Computed values

When tetragonal AlZrSc$_2$N (P4/mmm, tetragonal) is calculated with DFT (LDA), the formation energy is -1.23 eV/atom.
We ran MS-B86bl on tetragonal PdV$_4$Si$_5$ (P4/mmm, tetragonal) (remark: doubtful: it includes the strain energy of another functional's geometry) and found that its formation energy is -0.19 eV/atom.
We ran BEEF-vdW on Sn2SSeTe2 (P3m1) (remark: doubtful: it relaxed to a cell whose proportions differ from the given one's by over 8%) and found that its formation energy is -0.18 eV/atom.
We ran PET-OMat-S (machine-learned potential) on tetragonal GaZn$_2$LaMg (I$\bar{4}$m2, tetragonal) and found that its formation energy is -0.38 eV/atom.
We ran DFT-r2SCAN on Co3Ag2Cu (C2/m) (remark: doubtful: it includes the strain energy of another functional's geometry) and found that its formation energy is 0.29 eV/atom.
We ran MACE-MPA-0 (machine-learned potential) on Al3In2NAs4 (Imm2) and found that its formation energy is -0.30 eV/atom.
When ReAlB4 (P6/mmm) is calculated with RPA@r2SCAN (remark: doubtful: it includes the strain energy of another functional's geometry), the formation energy is 0.09 eV/atom.
When hexagonal Cu$_5$Pd (P$\bar{6}$2m, hexagonal) is calculated with BEEF-vdW, the formation energy is -0.05 eV/atom.
We ran rVV10 on orthorhombic PdMo (Pmma, orthorhombic) and found that its formation energy is 0.01 eV/atom.
We ran MACE-MPA-0+D3(BJ) (machine-learned potential) on monoclinic Zn$_5$CdSSe$_5$ (Pm, monoclinic) and found that its formation energy is -0.69 eV/atom.
When monoclinic Mo$_3$TaTi$_2$ (P2/m, monoclinic) is calculated with MS-PBEl (remark: doubtful: it includes the strain energy of another functional's geometry), the formation energy is -0.07 eV/atom.
We ran DFT-r2SCAN on hexagonal GaW$_4$C$_2$As (P$\bar{6}$m2, hexagonal) and found that its formation energy is 0.15 eV/atom.
We ran rev-vdW-DF2 on rhombohedral SrBaI$_2$Cl$_2$ (R3m, rhombohedral) and found that its formation energy is -2.36 eV/atom.
When Sr2AgCuSe4 (C2/m) is calculated with WC (remark: doubtful: it includes the strain energy of another functional's geometry), the formation energy is -0.94 eV/atom.
As measured, GaAs (F-43m) has a formation enthalpy of -71 kJ/mol. We ran RPA@r2SCAN on hexagonal gallium arsenide (GaAs) (P6$_3$/mmc, hexagonal) (remark: doubtful: it includes the strain energy of another functional's geometry) and found that its formation energy is 0.00 eV/atom.
We ran DFT-r2SCAN on trigonal TaTi$_5$N$_6$ (P$\bar{3}$m1, trigonal) and found that its formation energy is -1.80 eV/atom.